r2SCAN meta-GGA run on U-Rh-In compound U2Rh2In in P4/mbm, no. 127 finished: avg. Bader charge (U) = 1.36 e, avg. Bader charge (Rh) = -1.25 e, avg. Bader charge (In) = -0.22 e
r²SCAN+rVV10 run on LiSb2F7 in Pnma finished: Sb quadrupolar coupling magnitude = 473 MHz, highest zero-field quadrupole resonance frequency of the Sb nuclei = 142 MHz
r2SCAN meta-GGA run on Ca-In-Ga compound Ca3In2Ga4 in C2/m, no. 12 finished: interband part of Im ε(ω) at a photon energy of 3 eV = 16, interband part of Im ε(ω) at a photon energy of 5 eV = 5.1
r²SCAN+U+rVV10 shifted to the HSE06 gap run on rubidium sodium titanium chloride (Rb2NaTiCl6) in C2/m, no. 12 finished: refractive index n (λ → ∞) = 1.69, high-frequency dielectric constant = 2.86, optical constant n at 589 nm = 1.72, long-wavelength refractive-index anisotropy = 0.014, birefringence at 589 nm = 0.017, Abbe number = 31
r2SCAN meta-GGA run on Sr-Au-In compound SrAu2In3 in C2/m, no. 12 finished: bandgap calculated with spin–orbit coupling (SOC) = 0.00 eV
r²SCAN+rVV10 run on niobium nickel sulfide (NbNiS2) in P2_1/c, no. 14 finished: 450 nm reflectance = 40 %, 550 nm reflectance = 38 %, 633 nm reflectance = 40 %, 650 nm reflectance = 40 %
r2SCAN meta-GGA run on Y-Mg-Rh-Ir compound Y3Mg3Rh2Ir in P-62m, no. 189 finished: principal component of the electric field gradient at the yttrium site = -1.04 ×10²¹ V/m², EFG asymmetry (Y) = 0.32, principal component of the electric field gradient at the magnesium site = 0.79 ×10²¹ V/m², EFG asymmetry (Mg) = 0.80, Mg quadrupolar coupling magnitude = 3.81 MHz, highest zero-field quadrupole resonance frequency of the Mg nuclei = 1.04 MHz
r²SCAN+rVV10 run on Ba8As3PBr4 in R-3m, no. 166 finished: E(VB) − E(VB−1) = 0.00 eV
r²SCAN+rVV10 run on C11H10BF2IN2 in P-1, no. 2 finished: principal component of the electric field gradient at the boron site = 0.22 ×10²¹ V/m², EFG asymmetry (B) = 0.91, B quadrupolar coupling magnitude = 0.217 MHz, highest zero-field quadrupole resonance frequency of the B nuclei = 0.123 MHz, principal component of the electric field gradient at the iodine site = 110 ×10²¹ V/m², EFG asymmetry (I) = 0.04
r2SCAN meta-GGA run on Pt2SeS in P-4m2, no. 115 finished: ∂Eg/∂p = 19.1 meV/GPa, computed volumetric deformation potential of the energy gap = -2.31 eV, computed derivative of the smallest direct gap with respect to ln V = -2.31 eV, hydrostatic bulk modulus = 121 GPa
r2SCAN meta-GGA run on palladium gold selenide (PdAuSe2) in R-3m, no. 166 finished: nearest-neighbour Au–Se distance = 2.41 angstrom, nearest-neighbour Pd–Se distance = 2.55 angstrom
r2SCAN meta-GGA run on barium tin ruthenium oxide (BaSnRuO6) in P-31c, no. 163 finished: ∂Eg/∂p = 2.8 meV/GPa, computed volumetric deformation potential of the energy gap = -0.21 eV, computed derivative of the smallest direct gap with respect to ln V = -0.16 eV, d ln μ/d ln V of the magnetic moment μ = 0.15, hydrostatic bulk modulus = 76.5 GPa
r2SCAN meta-GGA run on Heusler Ni2MgSb finished: 3d orbital population per Ni atom (occupied states) = 9.1, band center ε_3d − EF of occupied Ni states = -1.91 eV, 5s orbital population per Sb atom (occupied states) = 1.6, band center ε_5s − EF of occupied Sb states = -11.02 eV, 5p orbital population per Sb atom (occupied states) = 4.1, band center ε_5p − EF of occupied Sb states = -4.93 eV
r²SCAN+rVV10 run on CuAmCl6 in C2/m finished: effective hole mass in the layer plane = 1.8 mₑ, DOS effective mass m*_DOS (holes) = 4.1 mₑ, NV (300 K) = 2e+20 cm^-3, VB1–VB2 splitting in the spin channel of the VBM = 0.35 eV, absolute energy difference between the majority- and minority-spin VBMs = 0.29 eV
r2SCAN meta-GGA run on VO5As in Pna2_1, no. 33 finished: DOS effective mass md* of the conduction band = 8.3 mₑ, effective density of states for electrons at T = 300 K = 5.9e+20 cm^-3, energy difference between the first and second conduction bands = 0.00 eV, hole mass = 11 mₑ, DOS effective mass m*_DOS (holes) = 15 mₑ, NV (300 K) = 1.5e+21 cm^-3
r2SCAN meta-GGA run on Ta6CrRu5 in Cmmm finished: ΔHf = -0.33 eV atom⁻¹